Computed values

compound  symmetry  system  functional  remark  result
monoclinic HfO2  P21/c  vacancy of O next to a vacancy of O, charge -1, spin 1/2, on the O site with 4 Hf at a mean 2.20 Å and the O site with 4 Hf at a mean 2.20 Å, about Ci symmetry, nucleus: O with 3 Hf at 2.03 to 2.11 Å, 3.6 Å from the atom with the most spin, mean of 2 alike  DD-PBE0 on HSE06 geometries  -  ¹⁷O Fermi contact term -5.24 MHz; anisotropic part b of the ¹⁷O hyperfine interaction (A∥ = a_iso + 2b) -1.88 MHz; nuclear quadrupole coupling constant of ¹⁷O 0.80 MHz; integrated spin magnetization in the atom's Voronoi volume 0.033 electrons
β-gallia  C2/m  Va_O defect, charge +1, spin 1/2, on the O site with 3 Ga at a mean 1.91 Å, about Cs symmetry, nucleus: O with 3 Ga at 1.83 to 1.96 Å, 3.23 Å from the atom with the most spin, mean of 2 alike  DD-PBE0 on HSE06 geometries  this charge is never the stable one  ¹⁷O Fermi contact term -12.3 MHz; anisotropic part b of the ¹⁷O hyperfine interaction (A∥ = a_iso + 2b) -1.90 MHz; nuclear quadrupole coupling constant of ¹⁷O 4.82 MHz; integrated spin magnetization in the atom's Voronoi volume 0.022 electrons
HfSiO4  I41/amd  vacancy of Hf, charge -3, spin 1/2, about Cs symmetry, nucleus: O with 1 Si at 1.69 Å and 1 Hf at 2.35 Å, with the most spin  PBEsol on HSE06 geometries  this charge is never the stable one  ¹⁷O Fermi contact term -15.6 MHz; anisotropic part b of the ¹⁷O hyperfine interaction (A∥ = a_iso + 2b) -85.4 MHz; nuclear quadrupole coupling constant of ¹⁷O -8.59 MHz; integrated spin magnetization in the atom's Voronoi volume 0.589 electrons
α-quartz SiO2  P3221  Ge on Si's site next to N on O's site, charge 0, spin 1/2, about C1 symmetry, nucleus: O with 2 Si at 1.60 to 1.61 Å, 2.66 Å from the atom with the most spin  PBEsol on HSE06 geometries  -  ¹⁷O Fermi contact term -3.78 MHz; anisotropic part b of the ¹⁷O hyperfine interaction (A∥ = a_iso + 2b) -1.88 MHz; nuclear quadrupole coupling constant of ¹⁷O -4.96 MHz; integrated spin magnetization in the atom's Voronoi volume 0.010 electrons
HfZrO4  Pc  Al on Zr's site, polar orthorhombic phase, Hf and Zr in alternate (001) planes, charge 0, spin 1/2, about C1 symmetry, nucleus: O with 1 Al at 1.97 Å, 1 Hf at 2.35 Å and 1 Zr at 2.47 Å, with the most spin  r2SCAN on HSE06 geometries  a lower, rearranged state exists; in a test radical the isotropic part was over 25% off the all-electron value  ¹⁷O Fermi contact term -94.8 MHz; anisotropic part b of the ¹⁷O hyperfine interaction (A∥ = a_iso + 2b) -114 MHz
indium gallium zinc oxide  P2/m  Va_Zn defect, Ga and Zn ordered in rows, charge -1, spin 1/2, about Cs symmetry, nucleus: O with 2 Ga at 1.84 Å and 1 Zn at 2.16 Å, 3.06 Å from the atom with the most spin  HSE  this charge is never the stable one  ¹⁷O Fermi contact term -5.39 MHz; anisotropic part b of the ¹⁷O hyperfine interaction (A∥ = a_iso + 2b) -5.21 MHz; nuclear quadrupole coupling constant of ¹⁷O -4.82 MHz; η_EFG 0.59; integrated spin magnetization in the atom's Voronoi volume 0.028 electrons; s contribution to the site's PAW-sphere spin magnetisation 0.001 electrons
alpha-aluminium oxide  R3̄c  Hᵢ-Mg_Al associate, charge -1, spin 1/2, about C3 symmetry, nucleus: O with 4 Al at 1.88 to 1.99 Å and 1 H at 2.03 Å, 2.03 Å from the atom with the most spin, mean of 3 alike  HSE  this charge is never the stable one  ¹⁷O Fermi contact term -40.7 MHz; anisotropic part b of the ¹⁷O hyperfine interaction (A∥ = a_iso + 2b) -9.97 MHz; nuclear quadrupole coupling constant of ¹⁷O 2.29 MHz; η_EFG 0.46; integrated spin magnetization in the atom's Voronoi volume 0.054 electrons; s contribution to the site's PAW-sphere spin magnetisation 0.005 electrons
zinc monoxide  -  Va_Zn-Va_O associate, charge +1, spin 1/2, about C1 symmetry, nucleus: O with 3 Zn at 1.99 to 2.00 Å, with the most spin  DD-PBE0 on HSE06 geometries  -  ¹⁷O Fermi contact term -51.9 MHz; anisotropic part b of the ¹⁷O hyperfine interaction (A∥ = a_iso + 2b) -122 MHz; nuclear quadrupole coupling constant of ¹⁷O -12.7 MHz; integrated spin magnetization in the atom's Voronoi volume 0.831 electrons
MgO  Fm-3m  C on O's site, charge +2, spin 1, about C2v symmetry, nucleus: O with 6 Mg at 2.08 to 2.14 Å, 3.27 Å from the atom with the most spin, mean of 4 alike  DD-PBE0 on HSE06 geometries  this charge is never the stable one  ¹⁷O Fermi contact term -1.49 MHz; anisotropic part b of the ¹⁷O hyperfine interaction (A∥ = a_iso + 2b) -0.97 MHz; nuclear quadrupole coupling constant of ¹⁷O -0.47 MHz; integrated spin magnetization in the atom's Voronoi volume 0.009 electrons
4H-carborundum  P6₃mc  Va_C-O_C associate, 4H polytype, charge -1, spin 1/2, on the hexagonal site of C and the quasi-cubic site of C, about Cs symmetry, nucleus: O with 3 Si at 1.81 to 1.85 Å, part of the defect, 2.83 Å from the atom with the most spin  DD-PBE0 on HSE06 geometries  -  ¹⁷O Fermi contact term -73.6 MHz; anisotropic part b of the ¹⁷O hyperfine interaction (A∥ = a_iso + 2b) -1.38 MHz; nuclear quadrupole coupling constant of ¹⁷O 6.65 MHz; integrated spin magnetization in the atom's Voronoi volume 0.030 electrons
rutile TiO2  P42/mnm  vacancy of Ti, charge 0, spin 1, about C1 symmetry, nucleus: O with 1 O at 1.21 Å, part of the defect and with the most spin  DD-PBE0 on HSE06 geometries  the state is in doubt  ¹⁷O Fermi contact term -32.0 MHz; anisotropic part b of the ¹⁷O hyperfine interaction (A∥ = a_iso + 2b) 48.4 MHz; nuclear quadrupole coupling constant of ¹⁷O -8.52 MHz; integrated spin magnetization in the atom's Voronoi volume 1.028 electrons